Simulation summary

| crystal | case | theory | remark | quadrupole coupling C_Q of ¹⁷O [MHz] |
|---|---|---|---|---|
| a-InGaZnO4 at a low density of 5.24 g/cm³ | O atom (bonded to 2 Ga and 1 Zn at 1.82 to 1.98 Å), defect-free, melt-quenched sample 3 | HSE06 on r²SCAN geometries | such values missed their lab check; a learned potential made the glass | 4.90 |